Computed values

## clean Si(100)-p(2×2) buckled-dimer surface after addition of 10.2 F atoms per nm², recoil ejection of F from the surface, outermost F atom with 1 F-Si bond to the surface, recoil along the outward surface normal, 1.18 nm² cell, 0 K
r2SCAN molecular dynamics results
remark: this method missed its lab check on differences between elements' cohesive energies; from the kinematics of one elastic head-on hit from behind, so not a sputtering threshold
E_min for He ions to deliver the threshold recoil: 11.7 eV
E_min for Ne ions to deliver the threshold recoil: 6.73 eV
E_min for Ar ions to deliver the threshold recoil: 7.70 eV
E_min for Kr ions to deliver the threshold recoil: 11.2 eV
E_min for Xe ions to deliver the threshold recoil: 15.2 eV
minimum electron kinetic energy needed to reach the recoil threshold: 55.2 keV